First-principles data

Formula	Space group	Case	Method	Remark	Result
amorphous SiO₂ with 4.1 OH/nm²	-	reaction O-H* + MoO2Cl2 → O-MoO2Cl* + HCl at a full inhibitor layer of 2,2,6,6-tetramethyl-3,5-heptanedione (enol) (bound by Hthd + OH* → C11H19O2* + H2O; 1.4 per nm²), 1.45 nm² surface unit cell, gas-phase pressure of 10 Pa	transition-state theory on optB88-vdW//r2SCAN+rVV10	not checked against measurements; one patch of a glass that a learned potential made; the reference layer relaxed to a lower form; the slab has a lower form; with estimated vibrations	kB T² d ln k/dT for the reaction from the adsorbed state at 400 °C 0.81 eV; log10 of the rate constant from the adsorbed state in s⁻¹ at 400 °C 7.2; log10(k_−1/s⁻¹) for the reverse step at 400 °C 10.1; Ea for desorption of the gaseous product (Arrhenius, 400 °C) 0.32 eV; log10 of the first-order rate constant for desorption of the gaseous product in s⁻¹ at 400 °C 13.0; log10 of the reactive uptake coefficient at 400 °C -5.4
polar orthorhombic (Pca21) Hf0.5Zr0.5O2 with Dy on 12.5% of the cation sites and compensating vacancies on 3.12% of the O sites	-	stress-free, one quasi-random Hf14Zr14Dy4O62 cell, uniform polarization reversal with oxygen crossing the cation planes, through Pbcm	DFT (r2SCAN)	not checked against measurements	polarization switching barrier 174.3 meV per formula unit; E_reversed − E_initial (dopants fixed in place) 24.2 meV per formula unit; Psp (half the switching charge along c) 70.5 μC/cm²
polar orthorhombic (Pca21) ZrO2 with Ce on 6.25% of the cation sites	-	(001) film at -1% biaxial strain, one quasi-random Zr30Ce2O64 cell, uniform polarization reversal with oxygen crossing the cation planes, through Pbcm	HSE06 on r2SCAN+rVV10 geometries	not checked against measurements	polarization switching barrier 159.2 meV per formula unit
one F atom replacing one O atom in a-InGaZnO₄ at a reduced density of 5.53 g/cm³	-	fourfold oxygen site, In–O bonds of 2.13, 2.16, 2.22 and 2.34 Å before substitution, εF at the CBM, ½F₂ and ½O₂ as references	HSE06 (relaxed in HSE06)	a learned potential made the glass; not checked against measurements; one site in one model	formation energy in charge state +1 -0.63 eV
amorphous HfO₂ on an amorphous InGa₃Zn₂O₈ substrate	-	Zn atom (bonded to 1 F at 1.96 Å and 3 O at 2.02 to 2.04 Å; bonded to the added F; 2.3 Å into the amorphous InGa3Zn2O8 from the interface) at an O vacancy with added F (charge +1; 0.8 Å into the amorphous InGa3Zn2O8 from the interface) in a stack	hybrid DFT (HSE06)	one small model of the interface; includes a wider rearrangement of the stack	IAO partial charge on Zn in the ground state 1.56 e
chlorinated monoclinic HfO₂(1̄11) surface with 2.3 terminal and 6.9 bridging Cl atoms per nm²	-	HfCl4 adsorbed, slab cell with a surface area of 1.31 nm²	ωB97M-V//r2SCAN+rVV10	not checked against measurements; includes the strain of a crowded layer	adsorption energy for molecular (undissociated) adsorption, negative if favourable -0.63 eV
gaseous SiMe3(iBu)	-	name: isobutyltrimethylsilane	ωB97M-V//ωB97X-D3(BJ)	not checked against measurements	vertical ionization energy 9.77 eV; IE_ad 8.73 eV
the reaction SiBr2Cl2* → SiBrCl2* + Br* on Si-terminated hexagonal MoSi2(10-11)	-	-	harmonic transition-state theory on RPBE//rev-vdW-DF2	the surface itself rearranges	log10 of the backward rate constant in site⁻¹ s⁻¹ at 300 °C and unit coverages 0.5; log10 of the reactive uptake coefficient per gas-surface collision at T = 300 °C -15.1
thermal ALD of NiSi on Ni/Si-terminated NiSi(111) from Ni(dmap)2, then SiH3N(CH3)2	-	doses: 10 Pa for 2 s then 100 Pa for 10 s, with 5 s purges, dmap: 1-dimethylamino-2-propoxide	a mean-field microkinetic model on RPBE//rev-vdW-DF2 (worse than guessing on published processes)	this model missed its lab check; the precursor already loosens a ligand as it lands; the model has no sink for the precursor's carbon, so any that stays limits growth; saturation is unsure, as dense layers rebuild the surface; no growth of NiSi, with solid SiO2 favoured; that may be false, as this functional puts deposition too far uphill; not yet steady	net GPC (Ni, 300 °C) 0.0066 atoms/nm²; net GPC (Si, 300 °C) 0.0071 atoms/nm²; net GPC (Ni, 400 °C) 0.0080 atoms/nm²; net GPC (Si, 400 °C) 0.0091 atoms/nm²
3C-carborundum	F4̄3m, No. 216	substitutional Fe impurity at the C site (Fe_C), q = 0, Fe displaced into an interstitial–vacancy-like geometry, n_def = 1 × 10²⁰ cm⁻³	r2SCAN + T-matrix and Boltzmann transport	this method missed its lab check; may not be converged in the phonon mesh	lattice thermal conductivity suppression (1 − κL/κL,0) at 300 K 64 %; additional thermal resistivity at 300 K 3.5 m K/kW
reaction Ti(N(CH3)2)2Cl2(g) + 1/2 [AlCl3]2(g) + 3/2 H2(g) → TiAl(s) + 2 CH3NCH2(g) + 5 HCl(g)	-	-	ωB97M-V with measured sublimation enthalpies and rev-vdW-DF2's formation energy of the solid	this method missed its lab check	ΔHr at 298 K 8.01 eV
gas-phase reaction MoCl3(NH2)2 → MoCl3(NH2) + NH2	-	-	a collision-limit estimate on CCSD(T)//PBE0-D3(BJ)	not checked against measurements	maximum possible log10 k∞ at 200 °C, k∞ in s⁻¹ -7.6; maximum possible log10 k∞ at 300 °C, k∞ in s⁻¹ -2.9; maximum possible log10 k∞ at 400 °C, k∞ in s⁻¹ 0.4